Calculated properties

Within scalar-relativistic CCSD(T), an isolated neutral V–Pd atom pair (lowest electronic state found, relative to the separate atoms) (remark: not checked against measurements) is found to have an interaction energy (0.7 Å apart) of 546.6 eV, an interaction energy (0.8 Å apart) of 312.4 eV, an interaction energy (0.9 Å apart) of 185.7 eV, an interaction energy (1 Å apart) of 113.4 eV, an interaction energy (1.1 Å apart) of 69.25 eV and an interaction energy (1.2 Å apart) of 41.74 eV. an isolated neutral Be–Na atom pair (lowest electronic state found, relative to the separate atoms) was studied in scalar-relativistic r²SCAN (remark: not checked against measurements), where its interaction energy (0.25 Å apart) equals 708.4 eV, its interaction energy (0.3 Å apart) equals 498.1 eV, its interaction energy (0.35 Å apart) equals 371.9 eV, its interaction energy (0.4 Å apart) equals 280.9 eV, its interaction energy (0.45 Å apart) equals 211.4 eV and its interaction energy (0.5 Å apart) equals 159.2 eV. an isolated neutral Mg–P atom pair (lowest electronic state found, relative to the separate atoms) was studied in scalar-relativistic LDA (remark: not checked against measurements), where its interaction energy (1.5 Å apart) equals 7.812 eV, its interaction energy (1.6 Å apart) equals 4.812 eV, its interaction energy (1.8 Å apart) equals 1.131 eV, its interaction energy (2 Å apart) equals -0.517 eV and its interaction energy (2.2 Å apart) equals -1.059 eV. an isolated neutral Be–Ru atom pair (lowest electronic state found, relative to the separate atoms) was studied in scalar-relativistic ωB97M-V (remark: not checked against measurements), where its interaction energy (0.4 Å apart) equals 725.0 eV, its interaction energy (0.45 Å apart) equals 520.7 eV, its interaction energy (0.5 Å apart) equals 382.9 eV, its interaction energy (0.6 Å apart) equals 219.3 eV, its interaction energy (0.7 Å apart) equals 130.4 eV and its interaction energy (0.8 Å apart) equals 77.79 eV. Within scalar-relativistic ωB97M-V, an isolated pair of neutral Br and Cs atoms (lowest electronic state found, relative to the separate atoms) (remark: not checked against measurements) is found to have an interaction energy (1.3 Å apart) of 82.64 eV, an interaction energy (1.4 Å apart) of 57.66 eV, an interaction energy (1.5 Å apart) of 40.28 eV, an interaction energy (1.6 Å apart) of 28.27 eV, an interaction energy (1.8 Å apart) of 13.47 eV and an interaction energy (2 Å apart) of 5.195 eV. Within scalar-relativistic r²SCAN, a single gas-phase pair of neutral Ag atoms (lowest electronic state found, relative to the separate atoms) (remark: not checked against measurements) is found to have an interaction energy (2.4 Å apart) of -1.659 eV. Within scalar-relativistic r²SCAN, an isolated neutral V–Y atom pair (lowest electronic state found, relative to the separate atoms) (remark: not checked against measurements) is found to have an interaction energy (0.25 Å apart) of 9367.9 eV, an interaction energy (0.3 Å apart) of 6200.0 eV, an interaction energy (0.35 Å apart) of 4211.3 eV, an interaction energy (0.4 Å apart) of 2893.5 eV, an interaction energy (0.45 Å apart) of 2065.4 eV and an interaction energy (0.5 Å apart) of 1520.2 eV. Within scalar-relativistic r²SCAN, an isolated neutral Na–Co atom pair (lowest electronic state found, relative to the separate atoms) (remark: not checked against measurements) is found to have an interaction energy (0.45 Å apart) of 799.9 eV, an interaction energy (0.5 Å apart) of 580.4 eV, an interaction energy (0.6 Å apart) of 328.4 eV and an interaction energy (0.7 Å apart) of 200.1 eV. Within scalar-relativistic Hartree-Fock, an isolated neutral Rb–W atom pair (lowest electronic state found, relative to the separate atoms) (remark: not checked against measurements) is found to have an interaction energy (0.35 Å apart) of 9300.7 eV, an interaction energy (0.4 Å apart) of 6380.7 eV, an interaction energy (0.45 Å apart) of 4505.3 eV, an interaction energy (0.5 Å apart) of 3217.1 eV, an interaction energy (0.6 Å apart) of 1685.7 eV and an interaction energy (0.7 Å apart) of 957.1 eV. an isolated pair of neutral Rb and Cs atoms (lowest electronic state found, relative to the separate atoms) was studied in scalar-relativistic ωB97M-V (remark: not checked against measurements), where its interaction energy (2.4 Å apart) equals 3.345 eV, its interaction energy (2.6 Å apart) equals 1.784 eV, its interaction energy (2.8 Å apart) equals 0.912 eV, its interaction energy (3 Å apart) equals 0.398 eV, its interaction energy (3.25 Å apart) equals 0.000 eV and its interaction energy (3.5 Å apart) equals -0.260 eV. an isolated pair of neutral I and Ir atoms (lowest electronic state found, relative to the separate atoms) was studied in scalar-relativistic r²SCAN (remark: not checked against measurements), where its interaction energy (0.9 Å apart) equals 513.6 eV, its interaction energy (1 Å apart) equals 325.2 eV and its interaction energy (1.1 Å apart) equals 208.5 eV. an isolated neutral Rb–Pb atom pair (lowest electronic state found, relative to the separate atoms) was studied in scalar-relativistic Hartree-Fock (remark: not checked against measurements), where its interaction energy (0.8 Å apart) equals 711.4 eV, its interaction energy (0.9 Å apart) equals 443.2 eV and its interaction energy (1 Å apart) equals 283.8 eV. an isolated pair of neutral Sn and Sb atoms (lowest electronic state found, relative to the separate atoms) was studied in scalar-relativistic r²SCAN (remark: not checked against measurements), where its interaction energy (2.4 Å apart) equals -2.051 eV. an isolated pair of neutral N and As atoms (lowest electronic state found, relative to the separate atoms) was studied in scalar-relativistic PBE0 (remark: not checked against measurements), where its interaction energy (0.125 Å apart) equals 10918.2 eV, its interaction energy (0.15 Å apart) equals 7857.0 eV, its interaction energy (0.2 Å apart) equals 4477.3 eV, its interaction energy (0.25 Å apart) equals 2832.5 eV, its interaction energy (0.3 Å apart) equals 1929.2 eV and its interaction energy (0.35 Å apart) equals 1324.5 eV. Within scalar-relativistic ωB97M-V, an isolated neutral Br–Pd atom pair (lowest electronic state found, relative to the separate atoms) (remark: not checked against measurements) is found to have an interaction energy (1.3 Å apart) of 43.61 eV, an interaction energy (1.4 Å apart) of 27.03 eV, an interaction energy (1.5 Å apart) of 16.37 eV, an interaction energy (1.6 Å apart) of 9.449 eV, an interaction energy (1.8 Å apart) of 2.060 eV and an interaction energy (2 Å apart) of -1.036 eV. an isolated neutral Be–Co atom pair (lowest electronic state found, relative to the separate atoms) was studied in scalar-relativistic Hartree-Fock (remark: not checked against measurements), where its interaction energy (1.4 Å apart) equals 5.888 eV, its interaction energy (1.5 Å apart) equals 4.562 eV and its interaction energy (1.6 Å apart) equals 3.643 eV. Within scalar-relativistic Hartree-Fock, an isolated neutral Sc–Pd atom pair (lowest electronic state found, relative to the separate atoms) (remark: not checked against measurements) is found to have an interaction energy (2 Å apart) of 0.619 eV. a single gas-phase pair of neutral Ru atoms (lowest electronic state found, relative to the separate atoms) was studied in scalar-relativistic Hartree-Fock (remark: not checked against measurements), where its interaction energy (0.3 Å apart) equals 11357.5 eV, its interaction energy (0.35 Å apart) equals 7811.5 eV, its interaction energy (0.4 Å apart) equals 5405.0 eV, its interaction energy (0.45 Å apart) equals 3817.0 eV, its interaction energy (0.5 Å apart) equals 2788.7 eV and its interaction energy (0.6 Å apart) equals 1589.6 eV. Within scalar-relativistic PBE0, an isolated neutral C–Rb atom pair (lowest electronic state found, relative to the separate atoms) (remark: not checked against measurements) is found to have an interaction energy (0.9 Å apart) of 72.03 eV, an interaction energy (1 Å apart) of 44.52 eV, an interaction energy (1.1 Å apart) of 27.64 eV, an interaction energy (1.2 Å apart) of 17.35 eV, an interaction energy (1.3 Å apart) of 11.05 eV and an interaction energy (1.4 Å apart) of 7.131 eV. Within scalar-relativistic CCSD(T), an isolated neutral Te–Os atom pair (lowest electronic state found, relative to the separate atoms) (remark: not checked against measurements) is found to have an interaction energy (1 Å apart) of 313.7 eV and an interaction energy (1.1 Å apart) of 202.0 eV. an isolated neutral H–Bi atom pair (lowest electronic state found, relative to the separate atoms) was studied in scalar-relativistic MP2 (remark: not checked against measurements; lacks spin-orbit coupling, which matters here), where its interaction energy (1.1 Å apart) equals 6.431 eV, its interaction energy (1.2 Å apart) equals 2.994 eV, its interaction energy (1.3 Å apart) equals 0.782 eV, its interaction energy (1.4 Å apart) equals -0.608 eV and its interaction energy (1.5 Å apart) equals -1.441 eV. Within scalar-relativistic r²SCAN, an isolated neutral Se–Y atom pair (lowest electronic state found, relative to the separate atoms) (remark: not checked against measurements) is found to have an interaction energy (2.2 Å apart) of -4.544 eV. an isolated neutral Na–Os atom pair (lowest electronic state found, relative to the separate atoms) was studied in scalar-relativistic PBE0 (remark: not checked against measurements), where its interaction energy (0.6 Å apart) equals 666.5 eV, its interaction energy (0.7 Å apart) equals 386.0 eV and its interaction energy (0.8 Å apart) equals 237.5 eV. an isolated pair of neutral N and Ga atoms (lowest electronic state found, relative to the separate atoms) was studied in scalar-relativistic ωB97M-V (remark: not checked against measurements), where its interaction energy (0.4 Å apart) equals 861.4 eV, its interaction energy (0.45 Å apart) equals 603.6 eV, its interaction energy (0.5 Å apart) equals 431.3 eV, its interaction energy (0.6 Å apart) equals 233.7 eV, its interaction energy (0.7 Å apart) equals 135.2 eV and its interaction energy (0.8 Å apart) equals 81.34 eV. an isolated pair of neutral O and Sb atoms (lowest electronic state found, relative to the separate atoms) was studied in scalar-relativistic PBE0 (remark: not checked against measurements), where its interaction energy (1.1 Å apart) equals 39.54 eV, its interaction energy (1.2 Å apart) equals 21.39 eV, its interaction energy (1.3 Å apart) equals 10.09 eV, its interaction energy (1.4 Å apart) equals 3.288 eV, its interaction energy (1.5 Å apart) equals -0.634 eV and its interaction energy (1.6 Å apart) equals -2.735 eV. Within scalar-relativistic Hartree-Fock, an isolated pair of neutral Sc and Sb atoms (lowest electronic state found, relative to the separate atoms) (remark: not checked against measurements) is found to have an interaction energy (1.2 Å apart) of 83.45 eV, an interaction energy (1.3 Å apart) of 57.48 eV, an interaction energy (1.4 Å apart) of 39.77 eV, an interaction energy (1.5 Å apart) of 27.93 eV, an interaction energy (1.6 Å apart) of 19.66 eV and an interaction energy (1.8 Å apart) of 9.605 eV. Within scalar-relativistic Hartree-Fock, an isolated neutral K–Nb atom pair (lowest electronic state found, relative to the separate atoms) (remark: not checked against measurements) is found to have an interaction energy (0.25 Å apart) of 8377.5 eV, an interaction energy (0.3 Å apart) of 5532.2 eV, an interaction energy (0.35 Å apart) of 3864.4 eV, an interaction energy (0.4 Å apart) of 2682.3 eV, an interaction energy (0.45 Å apart) of 1912.7 eV and an interaction energy (0.5 Å apart) of 1410.2 eV. an isolated neutral P–Sc atom pair (lowest electronic state found, relative to the separate atoms) was studied in scalar-relativistic CCSD(T) (remark: not checked against measurements), where its interaction energy (0.15 Å apart) equals 10958.7 eV, its interaction energy (0.2 Å apart) equals 6279.5 eV, its interaction energy (0.25 Å apart) equals 3990.4 eV, its interaction energy (0.35 Å apart) equals 1886.9 eV, its interaction energy (0.4 Å apart) equals 1327.7 eV and its interaction energy (0.45 Å apart) equals 963.7 eV. Within scalar-relativistic PBE0, an isolated neutral H–Ta atom pair (lowest electronic state found, relative to the separate atoms) (remark: not checked against measurements; lacks spin-orbit coupling, which matters here) is found to have an interaction energy (0.45 Å apart) of 173.7 eV, an interaction energy (0.5 Å apart) of 128.2 eV, an interaction energy (0.6 Å apart) of 72.09 eV, an interaction energy (0.7 Å apart) of 41.93 eV, an interaction energy (0.8 Å apart) of 24.85 eV and an interaction energy (0.9 Å apart) of 14.65 eV. Within scalar-relativistic ωB97M-V, an isolated neutral Ar–Mn atom pair (lowest electronic state found, relative to the separate atoms) (remark: not checked against measurements) is found to have an interaction energy (3 Å apart) of 0.190 eV, an interaction energy (3.25 Å apart) of 0.087 eV and an interaction energy (3.5 Å apart) of 0.032 eV. an isolated neutral Na–Bi atom pair (lowest electronic state found, relative to the separate atoms) was studied in scalar-relativistic CCSD(T) (remark: not checked against measurements; lacks spin-orbit coupling, which matters here), where its interaction energy (0.9 Å apart) equals 191.9 eV, its interaction energy (1 Å apart) equals 122.7 eV, its interaction energy (1.1 Å apart) equals 79.16 eV, its interaction energy (1.2 Å apart) equals 52.00 eV, its interaction energy (1.3 Å apart) equals 34.86 eV and its interaction energy (1.4 Å apart) equals 23.87 eV. Within scalar-relativistic PBE0, an isolated neutral Mo–Rh atom pair (lowest electronic state found, relative to the separate atoms) (remark: not checked against measurements) is found to have an interaction energy (0.3 Å apart) of 11111.9 eV, an interaction energy (0.35 Å apart) of 7619.7 eV, an interaction energy (0.4 Å apart) of 5307.7 eV, an interaction energy (0.45 Å apart) of 3738.7 eV, an interaction energy (0.5 Å apart) of 2721.7 eV and an interaction energy (0.6 Å apart) of 1548.7 eV.